Simulation summary

β-Ga2O3 (C2/m), Si on Ga's site next to interstitial O, in its lowest form at each charge by HSE06 (remark: not checked against measurements) -> shift of the defect formation energy on -1.5% hydrostatic volume change, q = +1, Fermi level pinned at the valence band maximum 120 meV, shift of the defect formation energy on +1.5% hydrostatic volume change, q = +1, Fermi level pinned at the valence band maximum -117 meV, ΔE_form (-2% biaxial strain, (001) plane, q = +1, EF at VBM) -13 meV, ΔE_form (+2% biaxial strain, (001) plane, q = +1, EF at VBM) 138 meV, strain-induced shift in formation energy for charge state q = +1 with EF at the valence band maximum, uniaxial stress along [100], ε = -1% 4 meV, strain-induced shift in formation energy for charge state q = +1 with EF at the valence band maximum, uniaxial stress along [100], ε = +1% -5 meV
gas-phase dissociative attachment (e + SiH(OSiH₃) → SiH₃O + SiH⁻) by PBE0-D3(BJ)//ωB97X-D3(BJ) (remark: not checked against measurements) -> thermodynamic threshold (T = 0 K) 3.72 eV
(2×2) phase of fcc-site O on Ir(111) at 1/4 ML coverage, C atom (in CH3; bonded to 3 H, and to O of the surface) of reacted SiMe3(NMe2) (split into C4H12NSi (on Ir and O) and CH3 (on O)), at a coverage of 0.98/nm² by r2SCAN ΔSCF on r2SCAN+rVV10 geometries (remark: its lab check passed, but had no case like this; other products may be lower) -> C 1s core-electron binding energy (CEBE) from EF on a scale anchored to one measured line 286.17 eV
low-density a-InGaZnO₄ (ρ = 4.75 g/cm³), O atom (of a hydroxyl; neighbours In at 2.08 Å (which has 4 O), In at 2.18 Å (6 O); H at 0.977 Å; 0.98 Å from the defect) at interstitial H (charge -1; as a hydroxyl; nearest metals In at 2.6 Å, Zn at 2.7 Å, In at 2.7 Å, Ga at 3.0 Å and Ga at 3.1 Å) by LAK on r2SCAN geometries (remark: such values missed their lab check; a learned potential made the glass; metals trap two of the electrons, and in HSE06 such forms are almost never as stable as charge +1; the sign means little, as η is near 1) -> nuclear quadrupole coupling constant C_Q of ¹⁷O -6.13 MHz, quadrupolar asymmetry parameter ηQ 0.85
polar o-phase (Pca21) HfO₂ (100) film with 6 layers of metal ions and vacuum on both sides, polar c axis, 1 O adsorbed as peroxide per 25 Å² cell on each surface by LDA on r2SCAN+rVV10 geometries (remark: not checked against measurements) -> surface energy per unit area (mean of both faces, relative to the crystal and free O2 at 0 K) 1.7 J m-2, ΔE vs. bulk m-phase (P21/c) and free O₂ at 0 K 487.1 meV per cation, energy of the parent bulk crystal relative to the bulk monoclinic (P21/c) phase 48.6 meV per cation, ΔE per O added as peroxide (from bare film + O₂, ΔE < 0 favourable) -0.384 eV, absolute vacuum-level difference between the two surfaces 0.00 eV
reaction Al(N(CH3)2)(CH3)2* → Al(N(CH3)2)(CH3)* + CH3* on Al-terminated Al3Ta(110) by r2SCAN+rVV10//rev-vdW-DF2 (remark: this method puts whole depositions too far uphill) -> surface reaction energy ΔE, each adsorbate in its own cell 0.29 eV
ScSi (Cmcm), Si vacancy by PBEsol + dilute-defect thermodynamics (remark: the same calculation in r2SCAN missed its lab check on diffusion in compounds) -> effective formation energy at 300 °C in the stoichiometric crystal 2.27 eV, E_f^eff (300 °C, 0.2 at.% excess Sc) 0.16 eV, E_f^eff (300 °C, 0.2 at.% excess Si) 3.58 eV
an O vacancy in amorphous In-Zn oxide (In:Zn = 2:1) by r2SCAN + transition-state theory (remark: a learned potential made the glass; not checked against measurements) -> std. dev. over samples of the defect's diffusion activation energy, q = +2, 100–400 °C 0.31 eV
α-quartz silicon(IV) oxide, Y incorporated on the Si sublattice (YSi), spin-polarized, total moment 1 μB at charge state 0 and 0 μB at charge state -1 by r2SCAN (remark: it has rearranged away from the named sites; such energies were too low in their lab check) -> vertical emission energy for recombination of a conduction band electron with the defect in charge state 0 5.06 eV, vertical excitation energy from the defect level to the CBM, initial charge state -1 6.23 eV, vertical photoluminescence energy for hole capture at charge -1 0.38 eV, vertical optical ionization energy, hole to the valence band, initial charge state 0 1.54 eV
fluorinated silica glass (SiOF) at 7 at.% F (simulated as Si₃₆F₈O₆₈), one NH3 molecule by r2SCAN on r2SCAN+rVV10 geometries (remark: not checked against measurements; the glass is a bond-switching model; in some cells a lower path may be missing) -> median permeation barrier over 5 cells (highest point on the lowest-barrier path through the glass, relative to the free gas) 0.43 eV, diffusion energy barrier ΔE_diff (top of the easiest pathway through the glass, with the lowest-energy site as zero), median value for 5 cells 0.72 eV
amorphous oxide with a metal composition of In:Ga:Zn = 5:1:3, O atom (bonded to 1 In, 1 Ga and 2 Zn; 3.80 Å from the defect) at interstitial H (charge -1; as a hydroxyl; nearest metals In at 2.5 Å, In at 2.6 Å, In at 2.6 Å, In at 2.7 Å and Zn at 3.4 Å) by r2SCAN (remark: such values missed their lab check; a learned potential made the glass; it may ionize in a larger cell; metals trap two of the electrons, and in HSE06 such forms are almost never as stable as charge +1; includes a lasting rearrangement of the glass) -> nuclear quadrupole coupling constant C_Q of ¹⁷O -2.00 MHz, quadrupolar asymmetry parameter ηQ 0.62
amorphous HfSiO4, reaction Hf-O + NH3 → Hf-NH2 + H-O of one molecule with one Hf-O bond, at one 1.97 Å bond picked for a low transition state and for a low product, with the attacked Hf bonded to 6 O, and the leaving O to 2 Hf at an angle of 107° to the bond, in the product by r2SCAN+rVV10 (remark: a learned potential made the glass; other bonds change too; the attacked bond doesn't fully break) -> distance between the attacked Hf and the leaving O 2.13 Å, distance of the molecule's nitrogen atom from the attacked hafnium atom 2.31 Å, N(molecule)–H(transferred) distance 3.56 Å, O(leaving)–H(transferred) distance 0.97 Å